CdAuI3 in I4122 was studied in DFT (PBE), where its volume equals 140.6 Å³/atom. Within HSE06 hybrid DFT, Se3Br2 in C2/m is found to have a calculated least direct gap of 2.50 eV. BiAuK₂Cs₂ in No. 31 was studied in r2SCAN+rVV10, where its formation energy equals -0.42 eV/atom. BaBe2(BO3)2 in Fddd was studied in an optimally tuned hybrid (PBE-based), where its tuned share of exact exchange at short range equals 35.4 % and its spread of the Wannier function that it's tuned on equals 1.10 Å². Within r2SCAN meta-GGA, Be₂LiBO₄ in No. 31 is found to have a density of 2.96 g/cm³, an energy above competing phases of 7 meV/atom and a cohesive energy of 6.10 eV/atom. Within r2SCAN meta-GGA, MoLaO₃ in No. 62 is found to have a calculated least direct gap of 1.45 eV. Ga₄FeN₅ in No. 119 was studied in r2SCAN+rVV10, where its calculated band gap equals 1.85 eV. NiIrF6 in R-3 was studied in r2SCAN+U, where its density equals 6.25 g/cm³ and its energy above competing phases equals -54 meV/atom. Mo₂Ba₃O₅I₂ in No. 139 was studied in r2SCAN meta-GGA, where its net magnetic moment equals 0.00 μB/atom. Within r2SCAN meta-GGA, MoLi₂O₄ in No. 148 is found to have a Bader charge of O of -1.14 e. Within r2SCAN linear response, mean field, Fe₄Bi₃LaO₁₂ in No. 161 is found to have a mean-field Néel temperature by linear response of 920 K. Within r2SCAN meta-GGA, PbGaPdBa₅ in No. 69 is found to have a largest atomic moment of 0.04 μB.